{"compound": "hexagonal Mo₂AlN", "space_group": "P6₃/mmc", "system": "substitutional P impurity at the N site, 25% P doping", "method": "WC", "mean density of states in a window of roughly ±0.4 eV centred on E_F [states/eV per atom]": 0.658}
{"compound": "pyrite-type PdN₂", "system": "neutral Pd monovacancy, Pd-rich limit, 48-atom supercell", "method": "DFT-HSE06", "remark": "doubtful: it includes the strain energy of another functional's geometry", "defect formation enthalpy ΔH_f [eV]": -0.97}
{"compound": "monazite-type CaSO4", "space_group": "P21/c", "system": "Se substituting for S, 1 in 4", "method": "HSE12", "calculated maximum gap around the Fermi energy [eV]": 7.248, "calculated HOMO-LUMO energy gap ΔE_HL [eV]": 7.248}
{"compound": "La4Cs4Se3STe4", "space_group": "R3m", "method": "SG4", "formation energy per atom [eV atom⁻¹]": -1.58}
{"compound": "tetragonal V₅Sb₄", "space_group": "I4/m", "system": "(110) face, 6.9 Å thick film", "method": "DFT-r2SCAN", "work function Φ [eV]": 4.46}
{"compound": "monoclinic HfZr₅N₅", "space_group": "C2/m", "system": "(100) face, 9.6 Å thick film", "method": "DFT-HSE06", "calculated energy gap [eV]": 0.00}
{"compound": "monoclinic ordered In₀.₅Ga₁.₅NSb", "space_group": "Cm", "method": "DFT-PBEsol", "Debye temperature from elastic constants [K]": 283.0}
{"compound": "monoclinic ScHf₄N₅", "space_group": "C2/m", "system": "substitutional P impurity at the N site (site 1 of 3), site fraction 1/15", "method": "DFT-r2SCAN", "mean density of states in a window of roughly ±0.4 eV centred on E_F [states/eV per atom]": 0.272}
{"compound": "monoclinic Mg₂ZrIr₃", "space_group": "P2/m", "method": "r2SCAN+SOC", "mean density of states in a window of roughly ±0.4 eV centred on E_F [states/eV per atom]": 0.307}
{"compound": "monoclinic SrGaF₅", "space_group": "C2/c", "method": "SevenNet-l3i5 (machine-learned potential)", "Hill shear modulus [GPa]": 25.29, "aggregate Young's modulus Y (VRH) [GPa]": 67.59, "ν_H": 0.336, "longitudinal sound velocity v_l (polycrystalline) [km s⁻¹]": 5.261, "isotropic aggregate V_S [km s⁻¹]": 2.614, "Debye temperature from elastic constants [K]": 345.4}
{"compound": "rhombohedral HfSn₃S₇Se", "space_group": "R3m", "system": "substitutional Ga impurity at the Sn site, site fraction 1/12", "method": "DFT-HSE06", "calculated maximum gap around the Fermi energy [eV]": 1.357, "calculated HOMO-LUMO energy gap ΔE_HL [eV]": 0.000}
{"compound": "LaZnSbS", "space_group": "R-3m", "system": "P substituting for Sb, 1 in 8", "method": "optB86b-vdW", "remark": "doubtful: it includes the strain energy of another functional's geometry", "ΔE_sub [eV]": -0.10}
{"compound": "cubic RhSn₂", "space_group": "Fm3̄m", "system": "(110) face, 11.2 Å thick film", "method": "DFT-r2SCAN", "surface formation energy [J/m2]": 0.95}
{"compound": "SnGe6Si", "space_group": "Cm", "system": "neutral Ge vacancy (site 6 of 6), 32-atom cell", "method": "DFT-r2SCAN", "calculated HOMO-LUMO energy gap ΔE_HL [eV]": 0.084}
{"compound": "monoclinic Nb₂WSeS₅", "space_group": "Cm", "method": "HSE06+D3(BJ)", "mean density of states in a window of roughly ±0.4 eV centred on E_F [states/eV per atom]": 0.251}
{"compound": "monoclinic SrRhBi", "space_group": "P2₁/m", "system": "(100) face, 10.9 Å thick film", "method": "DFT-r2SCAN", "mean distance to the closest neighbouring atom [Å]": 2.782, "slab thickness between the outermost nuclei [Å]": 8.291, "minimum atomic pair distance r_min [Å]": 2.699}
{"compound": "trigonal SrIrGaO₆", "space_group": "P312", "system": "(112̄0) face, 10.3 Å thick film", "method": "DFT-HSE06", "remark": "doubtful: this k-mesh is coarse for a metal", "CBM depth below vacuum [eV]": 6.02}
{"compound": "HfZr4C4N", "space_group": "I4/mmm", "system": "(110) surface, 7.0 Å film", "method": "DFT-PBEsol", "work function Φ [eV]": 3.51}
{"compound": "tetragonal MnAl₄", "space_group": "I4/m", "system": "(110) face, 4.4 Å thick film", "method": "DFT-PBEsol", "mean distance to the closest neighbouring atom [Å]": 2.593, "slab thickness between the outermost nuclei [Å]": 3.262, "minimum atomic pair distance r_min [Å]": 2.562}
{"compound": "Ti3Ta2NbRu6", "space_group": "P-3m1", "method": "OFR2", "mean density of states in a window of roughly ±0.4 eV centred on E_F [states/eV per atom]": 1.101}
{"compound": "rhombohedral PbB₂ZrO₆", "space_group": "R3̄", "system": "substitutional Bi impurity at the Pb site, site fraction 1/7", "method": "r2SCAN+rVV10", "ΔE_sub [eV]": 2.89}
{"compound": "Y3Au4Ga2", "space_group": "C2/m", "system": "(110) surface, 8.2 Å film", "method": "HISS+SOC", "work function Φ [eV]": 3.52}
{"compound": "tetragonal GaAs", "space_group": "P4₂/mnm", "method": "DFT-r2SCAN", "calculated maximum gap around the Fermi energy [eV]": 1.004, "calculated HOMO-LUMO energy gap ΔE_HL [eV]": 1.004, "experiment": "GaAs (sphalerite, F-43m): band gap = 1.42 eV (298 K)"}
{"compound": "MnCl2Br2", "space_group": "P-1", "system": "Nb substituting for Mn, 1 in 6", "method": "r2SCAN+rVV10", "net magnetic moment of the simulation cell (spin only) [μ_B]": 16, "maximum atom-resolved spin moment [μ_B]": 3.809}